Relaxed structures from a DFT study of Ga on Si's site at the Si core of the 90° Shockley partial in SiC (F-43m)

They can include metastable forms and reference structures, such as a clean host or a free molecule. Learned potentials proposed many of the starting structures, and made any amorphous part.

The defect in the dipole's cell (C288GaSi287, charge -1), relaxed in r2SCAN:
576
Lattice="15.0888 -15.1411 0.0158 16.9147 15.1411 -0.0209 0 0 12.3218" pbc="T T T"
Si 17.46 -12.287 0.012
C 12.054 -10.414 0.01
Si 13.838 -9.778 0.009
C 8.443 -7.88 0.016
Si 15.609 -7.254 0.006
C 15.645 -5.363 0.004
C 20.927 -5.381 0.006
Si 22.699 -4.787 0.022
Si 6.597 -4.695 0.008
Si 17.432 -4.734 0.003
C 22.753 -2.9 0.024
C 27.844 -2.916 0.007
C 6.514 -2.816 0.003
C 17.539 -2.845 0
Si 2.874 -2.193 0.01
Si 14.03 -2.195 0
C 2.608 -0.308 0.033
C 14.295 -0.313 0
Si 0.81 0.321 0.004
Si 6.06 0.35 0.034
C 16.279 2.212 -0.003
C 27.267 2.159 0.005
Si 18.079 2.843 -0.006
Si 29.044 2.83 -0.006
Si 12.821 2.898 -0.001
C 18.153 4.733 0
C 23.549 4.683 0.028
C 12.87 4.767 0.006
Si 25.352 5.334 0.004
Si 14.629 5.378 0.003
Si 19.949 5.355 0.004
C 9.34 7.246 -0.001
C 14.637 7.257 0.006
C 19.965 7.252 0.002
Si 11.104 7.852 0.02
Si 16.4 7.889 0
Si 21.754 7.888 0.006
C 11.081 9.717 0.048
C 16.362 9.775 -0.004
C 21.727 9.785 -0.004
Si 12.827 10.356 0.005
Si 18.127 10.41 -0.008
C 18.027 12.298 -0.015
Si 14.47 12.908 -0.018
Si 10.899 0.506 0.136
Si 23.544 2.758 0.065
Si 24.522 -2.324 0.17
C 25.055 -0.499 0.606
Si 8.808 0.505 1.197
C 26.589 -0.493 1.316
C 13.051 -12.935 1.547
C 14.738 -10.406 1.549
C 20.03 -10.367 1.534
Si 16.508 -9.772 1.548
C 11.131 -7.886 1.546
C 16.491 -7.884 1.545
C 21.774 -7.877 1.543
Si 12.93 -7.252 1.547
Si 18.262 -7.252 1.544
C 12.967 -5.352 1.546
C 18.292 -5.369 1.543
C 7.55 -5.298 1.546
Si 20.067 -4.754 1.546
Si 9.37 -4.659 1.51
Si 14.772 -4.728 1.545
C 20.15 -2.869 1.539
C 14.88 -2.836 1.545
C 9.415 -2.742 1.456
Si 11.337 -2.15 1.526
Si 16.696 -2.204 1.538
C 22.172 -0.381 1.489
C 16.939 -0.317 1.524
Si 18.762 0.311 1.497
Si 30.172 0.312 1.511
C 3.258 2.229 1.536
C 13.65 2.221 1.541
C 18.962 2.2 1.527
C 8.45 2.325 1.479
Si 15.424 2.85 1.54
Si 20.795 2.806 1.533
Si 4.987 2.9 1.516
Si 10.199 2.945 1.526
C 15.497 4.737 1.543
C 20.847 4.71 1.542
C 26.244 4.667 1.538
C 10.221 4.798 1.541
Si 6.696 5.405 1.512
Si 11.988 5.38 1.545
Si 17.274 5.368 1.541
C 17.29 7.259 1.541
C 22.667 7.253 1.549
Si 13.747 7.873 1.547
Si 19.07 7.892 1.54
C 13.713 9.75 1.549
C 19.038 9.787 1.536
Si 15.461 10.396 1.536
Si 20.819 10.433 1.534
C 15.368 12.281 1.524
Si 17.108 12.931 1.523
C 16.882 14.822 1.519
Si 14.815 -12.296 1.55
Si 11.132 -9.802 1.551
Si 23.545 -7.294 1.551
Si 7.545 -7.227 1.558
C 23.541 -5.444 1.56
Si 25.29 -4.838 1.625
C 3.819 -2.815 1.555
Si 21.924 -2.272 1.553
Si 26.964 -2.329 1.555
Si 5.606 -2.138 1.563
C 5.304 -0.256 1.621
C 11.757 -0.299 1.585
Si 3.472 0.342 1.567
Si 13.498 0.328 1.555
Si 26.269 2.729 1.552
Si 22.654 5.331 1.567
C 11.989 7.245 1.557
C 25.262 -2.994 1.715
C 24.384 2.108 1.656
Si 23.92 0.233 1.869
C 9.11 -0.275 2.919
Si 8.609 -2.099 3.023
C 29.274 -0.336 3.011
Si 21.341 0.269 3.018
Si 27.401 0.265 2.963
Si 7.579 2.947 3.02
C 7.578 4.804 3.048
C 15.713 -12.926 3.09
Si 17.465 -12.287 3.093
C 12.051 -10.423 3.088
C 17.394 -10.402 3.089
Si 13.835 -9.782 3.087
Si 19.151 -9.763 3.083
C 8.443 -7.884 3.095
C 13.824 -7.887 3.085
C 19.131 -7.888 3.084
Si 15.608 -7.256 3.085
Si 20.894 -7.274 3.083
Si 10.238 -7.231 3.084
C 15.646 -5.366 3.083
C 20.902 -5.415 3.087
C 10.259 -5.307 3.071
Si 22.668 -4.846 3.093
Si 12.082 -4.703 3.086
Si 17.431 -4.735 3.083
Si 6.653 -4.632 3.091
C 22.675 -3.019 3.09
C 27.846 -2.903 3.102
C 12.168 -2.806 3.095
C 17.536 -2.847 3.079
C 6.645 -2.666 3.089
Si 2.864 -2.196 3.088
Si 14.025 -2.189 3.088
Si 19.325 -2.223 3.077
C 2.611 -0.307 3.091
C 14.303 -0.307 3.107
C 19.549 -0.334 3.055
Si 0.818 0.322 3.072
Si 10.874 0.346 3.095
Si 16.106 0.324 3.083
C 11.019 2.239 3.063
C 16.288 2.213 3.077
C 21.659 2.157 3.096
C 27.242 2.164 3.065
C 5.821 2.352 3.072
Si 18.087 2.841 3.073
Si 29.033 2.819 3.06
Si 12.79 2.854 3.077
C 12.848 4.736 3.084
C 18.16 4.736 3.078
C 23.546 4.682 3.128
Si 25.353 5.33 3.086
Si 9.341 5.398 3.075
Si 14.618 5.362 3.082
Si 19.957 5.36 3.082
C 14.629 7.245 3.085
C 9.337 7.254 3.084
C 19.977 7.265 3.08
Si 11.106 7.846 3.102
Si 16.395 7.882 3.081
Si 21.772 7.908 3.084
C 11.09 9.7 3.13
C 16.358 9.77 3.077
C 21.762 9.83 3.075
Si 12.825 10.358 3.094
Si 18.122 10.407 3.073
C 18.021 12.295 3.064
Si 14.463 12.917 3.056
Si 6.01 0.499 3.211
Si 23.533 2.759 3.185
Si 24.356 -2.348 3.267
C 23.844 -0.513 3.731
Si 8.106 0.507 4.255
C 22.305 -0.502 4.404
C 26.732 -0.38 4.548
C 13.036 -12.938 4.623
Si 14.808 -12.301 4.628
C 14.733 -10.409 4.629
C 20.028 -10.364 4.633
Si 11.151 -9.782 4.629
Si 16.504 -9.775 4.628
C 11.142 -7.877 4.622
C 16.488 -7.887 4.626
C 21.776 -7.88 4.624
Si 18.258 -7.255 4.624
Si 23.546 -7.286 4.639
Si 7.545 -7.229 4.636
Si 12.936 -7.248 4.625
C 12.974 -5.353 4.621
C 18.286 -5.375 4.624
C 23.543 -5.429 4.645
C 7.55 -5.301 4.631
Si 20.059 -4.766 4.624
Si 9.368 -4.663 4.622
Si 14.776 -4.729 4.623
C 20.135 -2.891 4.621
C 3.804 -2.831 4.622
C 14.888 -2.84 4.622
C 9.407 -2.738 4.619
Si 21.906 -2.329 4.611
Si 26.958 -2.273 4.632
Si 16.699 -2.204 4.62
Si 5.575 -2.142 4.626
C 16.945 -0.318 4.618
Si 3.415 0.334 4.647
Si 13.444 0.339 4.646
Si 18.744 0.315 4.601
Si 30.15 0.309 4.571
C 3.252 2.229 4.624
C 13.641 2.222 4.62
C 18.951 2.206 4.616
C 8.437 2.319 4.556
Si 15.424 2.847 4.617
Si 20.776 2.82 4.621
Si 26.339 2.808 4.637
Si 4.98 2.906 4.624
Si 10.193 2.899 4.601
C 15.495 4.736 4.621
C 20.84 4.721 4.627
C 26.279 4.711 4.621
C 10.215 4.768 4.61
Si 22.648 5.343 4.648
Si 6.699 5.397 4.599
Si 11.982 5.369 4.627
Si 17.274 5.365 4.619
C 11.986 7.236 4.639
C 17.289 7.256 4.62
C 22.664 7.26 4.63
Si 13.746 7.866 4.627
Si 19.069 7.888 4.62
C 13.714 9.741 4.628
C 19.035 9.78 4.613
Si 15.46 10.396 4.616
Si 20.814 10.424 4.613
C 15.366 12.286 4.602
Si 17.107 12.932 4.602
C 16.88 14.824 4.584
Si 25.299 -4.828 4.684
C 25.277 -2.975 4.74
Si 11.3 -2.151 4.651
C 5.159 -0.282 4.68
C 11.597 -0.269 4.69
C 24.557 2.142 4.741
Si 24.988 0.259 4.954
C 7.819 -0.291 5.957
Si 21.513 0.26 6.049
C 10.276 -5.337 6.146
Si 8.319 -2.144 6.093
C 19.636 -0.337 6.102
C 29.358 -0.339 6.127
Si 27.566 0.264 6.082
C 21.691 2.158 6.138
C 5.873 2.254 6.148
Si 7.59 2.926 6.114
C 7.578 4.787 6.132
C 18.026 12.298 6.145
Si 14.469 12.907 6.144
C 15.706 -12.927 6.171
Si 17.459 -12.287 6.174
C 12.054 -10.415 6.171
C 17.393 -10.398 6.169
Si 13.837 -9.778 6.171
Si 19.149 -9.744 6.165
C 8.443 -7.882 6.176
C 13.824 -7.883 6.168
C 19.136 -7.869 6.164
Si 15.608 -7.254 6.168
Si 20.906 -7.255 6.164
Si 10.243 -7.242 6.162
C 15.645 -5.363 6.166
C 20.926 -5.38 6.167
Si 22.699 -4.787 6.184
Si 6.6 -4.694 6.171
Si 12.091 -4.713 6.161
Si 17.432 -4.734 6.164
C 22.752 -2.9 6.185
C 27.843 -2.917 6.168
C 6.52 -2.807 6.163
C 12.198 -2.823 6.161
C 17.539 -2.844 6.161
Si 2.872 -2.194 6.171
Si 14.034 -2.195 6.162
Si 19.336 -2.22 6.153
C 2.604 -0.309 6.19
C 14.308 -0.313 6.16
Si 0.807 0.321 6.164
Si 16.098 0.323 6.15
Si 6.045 0.356 6.18
C 16.282 2.212 6.158
C 27.267 2.158 6.166
C 11.077 2.351 6.152
Si 18.08 2.843 6.155
Si 23.544 2.758 6.226
Si 29.044 2.83 6.155
Si 12.825 2.899 6.16
C 18.155 4.734 6.161
C 23.549 4.683 6.189
C 12.869 4.767 6.167
Si 25.352 5.333 6.165
Si 9.343 5.383 6.151
Si 14.629 5.378 6.164
Si 19.95 5.356 6.165
C 9.339 7.241 6.159
C 14.636 7.256 6.167
C 19.966 7.253 6.163
Si 11.102 7.849 6.181
Si 16.399 7.888 6.161
Si 21.755 7.889 6.167
C 11.08 9.714 6.208
C 16.361 9.775 6.157
C 21.729 9.788 6.156
Si 12.826 10.354 6.167
Si 18.126 10.41 6.153
Si 24.522 -2.324 6.331
Si 10.923 0.502 6.288
C 25.055 -0.5 6.767
Si 8.825 0.488 7.316
C 26.589 -0.493 7.477
C 9.41 -2.763 7.595
C 8.453 2.306 7.633
C 13.052 -12.935 7.708
Si 14.816 -12.296 7.712
C 14.738 -10.406 7.71
C 20.029 -10.366 7.691
Si 11.132 -9.803 7.713
Si 16.508 -9.773 7.71
C 11.131 -7.887 7.708
C 16.491 -7.885 7.707
C 21.774 -7.88 7.698
Si 12.93 -7.252 7.709
Si 18.262 -7.252 7.706
Si 23.545 -7.295 7.712
Si 7.544 -7.23 7.719
C 12.967 -5.352 7.708
C 18.292 -5.369 7.705
C 23.541 -5.445 7.72
C 7.548 -5.303 7.705
Si 20.066 -4.754 7.707
Si 9.367 -4.669 7.662
Si 14.771 -4.727 7.707
C 20.15 -2.868 7.701
C 3.819 -2.817 7.715
C 14.88 -2.835 7.708
Si 21.924 -2.272 7.715
Si 26.964 -2.329 7.716
Si 16.696 -2.203 7.7
Si 5.606 -2.143 7.727
Si 11.33 -2.143 7.685
C 22.172 -0.381 7.65
C 11.776 -0.293 7.737
C 16.94 -0.317 7.687
Si 3.477 0.339 7.722
Si 13.508 0.331 7.713
Si 18.762 0.311 7.659
Si 30.173 0.312 7.673
C 3.258 2.227 7.694
C 13.652 2.223 7.701
C 18.962 2.2 7.689
Si 26.269 2.729 7.713
Si 20.795 2.805 7.694
Si 4.984 2.901 7.685
Si 10.199 2.94 7.69
Si 15.426 2.851 7.701
C 15.497 4.738 7.703
C 20.847 4.71 7.703
C 26.244 4.667 7.7
C 10.219 4.794 7.701
Si 22.654 5.33 7.728
Si 6.698 5.4 7.673
Si 11.987 5.378 7.707
Si 17.275 5.369 7.701
C 11.988 7.244 7.718
C 17.29 7.26 7.702
C 22.666 7.251 7.709
Si 13.746 7.872 7.708
Si 19.07 7.892 7.701
C 13.712 9.75 7.71
C 19.038 9.786 7.696
Si 15.461 10.395 7.697
Si 20.819 10.432 7.696
C 15.368 12.281 7.685
Si 17.108 12.931 7.685
C 16.884 14.822 7.681
Si 25.29 -4.839 7.786
C 5.307 -0.263 7.759
C 24.384 2.108 7.817
C 25.262 -2.995 7.876
Si 23.92 0.233 8.03
C 9.159 -0.34 8.964
Si 27.401 0.265 9.125
C 12.051 -10.422 9.25
C 17.396 -10.403 9.249
Si 13.835 -9.782 9.249
Si 19.154 -9.765 9.245
C 13.824 -7.887 9.247
C 19.132 -7.889 9.245
Si 15.608 -7.256 9.247
Si 20.896 -7.276 9.242
Si 10.237 -7.228 9.245
C 15.646 -5.366 9.245
C 20.903 -5.416 9.246
C 10.256 -5.304 9.231
Si 12.078 -4.699 9.246
Si 17.431 -4.735 9.244
C 17.536 -2.847 9.241
C 6.645 -2.672 9.245
Si 14.019 -2.187 9.249
Si 19.325 -2.223 9.238
Si 8.618 -2.101 9.168
C 19.548 -0.335 9.217
C 29.276 -0.335 9.172
Si 0.825 0.322 9.233
Si 10.859 0.339 9.24
Si 16.104 0.324 9.246
Si 21.341 0.269 9.18
C 11.017 2.238 9.223
C 16.287 2.213 9.239
C 27.243 2.164 9.226
C 5.817 2.352 9.23
Si 18.086 2.841 9.234
Si 29.033 2.82 9.222
Si 7.585 2.932 9.198
Si 12.785 2.853 9.237
C 12.849 4.737 9.245
C 18.16 4.736 9.239
C 7.577 4.803 9.2
Si 25.352 5.33 9.247
Si 9.34 5.397 9.238
Si 14.618 5.363 9.243
Si 19.956 5.359 9.243
C 14.629 7.246 9.246
C 9.338 7.254 9.244
C 19.976 7.264 9.24
Si 16.395 7.883 9.241
Si 21.771 7.908 9.245
C 16.358 9.771 9.237
C 21.76 9.828 9.235
Si 18.123 10.407 9.234
C 18.023 12.296 9.225
Si 14.464 12.917 9.217
C 15.715 -12.927 9.251
Si 17.469 -12.29 9.256
C 8.442 -7.884 9.256
Si 22.669 -4.847 9.253
Si 6.652 -4.631 9.251
C 22.676 -3.019 9.25
C 27.847 -2.902 9.263
C 12.162 -2.802 9.255
Si 2.867 -2.197 9.25
C 2.622 -0.308 9.25
C 14.299 -0.305 9.271
C 21.659 2.157 9.257
Si 23.533 2.759 9.346
C 23.546 4.682 9.289
Si 11.106 7.846 9.264
C 11.09 9.701 9.29
Si 12.826 10.358 9.256
Si 24.356 -2.348 9.428
Si 6.026 0.489 9.354
C 23.844 -0.513 9.892
Ga 8.134 0.469 10.427
C 22.305 -0.502 10.565
C 26.732 -0.38 10.709
Si 30.153 0.309 10.732
C 8.447 2.401 10.732
C 16.885 14.824 10.745
C 13.037 -12.938 10.784
Si 14.81 -12.301 10.789
C 14.734 -10.41 10.79
C 20.031 -10.366 10.795
Si 11.15 -9.779 10.79
Si 16.506 -9.776 10.789
C 11.14 -7.873 10.784
C 16.489 -7.888 10.787
C 21.778 -7.88 10.783
Si 18.26 -7.257 10.784
Si 23.546 -7.285 10.799
Si 7.544 -7.228 10.796
Si 12.935 -7.246 10.785
C 12.971 -5.351 10.781
C 18.287 -5.376 10.785
C 23.544 -5.428 10.806
C 7.548 -5.302 10.791
Si 20.06 -4.768 10.784
Si 25.3 -4.827 10.845
Si 9.362 -4.654 10.784
Si 14.774 -4.728 10.784
C 20.136 -2.893 10.782
C 3.805 -2.832 10.783
C 14.885 -2.84 10.783
C 9.397 -2.731 10.786
Si 21.906 -2.329 10.772
Si 26.959 -2.272 10.793
Si 16.696 -2.204 10.781
Si 5.579 -2.141 10.786
Si 11.286 -2.147 10.81
C 5.168 -0.283 10.848
C 16.941 -0.318 10.781
Si 3.429 0.332 10.81
Si 13.429 0.34 10.806
Si 18.742 0.315 10.763
C 3.254 2.227 10.786
C 13.637 2.223 10.782
C 18.95 2.205 10.778
Si 15.42 2.846 10.778
Si 20.775 2.82 10.782
Si 26.339 2.808 10.798
Si 4.986 2.9 10.783
Si 10.188 2.913 10.761
C 15.494 4.735 10.782
C 20.84 4.72 10.788
C 26.279 4.712 10.783
C 10.227 4.784 10.772
Si 22.647 5.343 10.809
Si 6.703 5.396 10.757
Si 11.986 5.376 10.787
Si 17.274 5.365 10.78
C 11.991 7.243 10.8
C 17.289 7.256 10.781
C 22.664 7.259 10.791
Si 13.748 7.87 10.788
Si 19.069 7.887 10.781
C 13.716 9.744 10.789
C 19.035 9.78 10.774
Si 15.462 10.398 10.777
Si 20.815 10.424 10.774
C 15.368 12.287 10.763
Si 17.109 12.932 10.763
C 25.277 -2.974 10.901
C 11.575 -0.266 10.853
C 24.557 2.142 10.902
Si 24.988 0.259 11.115
Si 21.513 0.26 12.209
Si 27.566 0.264 12.243
C 15.707 -12.926 12.332
C 17.395 -10.398 12.33
Si 19.151 -9.746 12.325
C 13.824 -7.882 12.328
C 19.137 -7.87 12.326
Si 20.907 -7.256 12.324
Si 10.241 -7.237 12.324
C 10.271 -5.328 12.311
Si 12.089 -4.711 12.322
C 12.194 -2.822 12.32
Si 19.336 -2.221 12.313
Si 8.309 -2.131 12.276
C 7.792 -0.33 12.26
C 19.636 -0.338 12.263
C 29.359 -0.339 12.287
Si 16.091 0.323 12.311
C 21.691 2.158 12.298
C 5.879 2.253 12.312
C 11.073 2.352 12.316
Si 7.596 2.941 12.265
C 7.575 4.803 12.302
Si 9.344 5.388 12.309
